{"formula": "C6F15P", "sg": "No. 148", "case": "under 1.5 GPa", "xc": "HSE06+D3", "volume strain εV [%]": -9.116}
{"formula": "Ba5Zn6", "sg": "P-6m2", "xc": "SCAN+rVV10", "ΔEf [eV/atom]": -0.2}
{"formula": "oxammite (C2H10N2O5)", "case": "under 4 GPa", "xc": "rVV10", "calculated minimum direct band gap [eV]": 3.194}
{"formula": "Nb6AlGa", "sg": "No. 200", "xc": "SevenNet-0 (machine-learned potential)", "ΔEf [eV/atom]": -0.2}
{"formula": "Ti2Al7", "sg": "No. 69", "xc": "rMS-RPBEl", "DOS within ~0.2 eV of EF [states/eV per atom]": 0.486}
{"formula": "Hf2OsIn", "sg": "P4/mmm", "case": "on the lattice of Hf2FeIn", "xc": "HSE06", "remark": "doubtful", "mean Fermi speed [10⁵ m/s]": 3.901}
{"formula": "Sc5Sb4Se", "sg": "No. 87", "case": "in the unit cell of Sc5Sb4Te", "xc": "PET-OMat-S (machine-learned potential)", "bulk modulus B0 [GPa]": 57}
{"formula": "MnFe2MgN", "sg": "No. 123", "case": "(001)-plane biaxial strain: +1%", "xc": "PBEsol", "magnetization M [μB per atom]": 0.8}
{"formula": "NbAl6", "sg": "No. 12", "case": "[001] axis strained uniaxially by -1.6%", "xc": "r2SCAN", "DOS within ~0.2 eV of EF [states/eV per atom]": 0.467, "E(ε) − E(0) [meV/atom]": 2.445, "applied uniaxial stress (σ > 0 for tension) [GPa]": -2.779}
{"formula": "MoSi2", "sg": "Pnma", "xc": "r2SCAN", "reflectance R at λ = 589 nm [%]": 43.95, "index of refraction n for 589 nm light": 4.751, "extinction coefficient at 589 nm": 0.911, "index of refraction n for 193 nm light": 2.848, "extinction coefficient at 193 nm": 3.603, "experimental value": "MoSi2 (C11b, I4/mmm): refractive index 4.755 (single crystal, at 590.4 nm, along c, ellipsometry)"}
{"formula": "thiourea (CH4N2S)", "sg": "Pnma", "case": "+2.4% uniaxial strain along [001]", "xc": "B3PW91", "calculated minimum direct band gap [eV]": 5.026}
{"formula": "CAsF5N2OSe2", "sg": "No. 14", "xc": "r²SCAN+D3(BJ)", "ΔEf [eV/atom]": -1.1}
{"formula": "Ti4AlC2O", "sg": "No. 187", "xc": "AM05", "cell volume per atom [Å^3/atom]": 12}
{"formula": "In2Ga2ZnCuO8", "sg": "No. 6", "case": "[010] axis strained uniaxially by -2%", "xc": "PET-OMat-S (machine-learned potential)", "cell volume per atom [Å^3/atom]": 12}
{"formula": "ZrRhPdAg", "sg": "No. 47", "xc": "HSE06", "calculated bandgap energy [eV]": 0.0}
{"formula": "MgCu5S5Se", "sg": "No. 156", "case": "(0001)-plane biaxial strain: +0.75%", "xc": "MACE-MPA-0 (machine-learned potential)", "E(ε) − E(0) [meV/atom]": 0.789, "average in-plane stress (tensile positive) [GPa]": 0.873}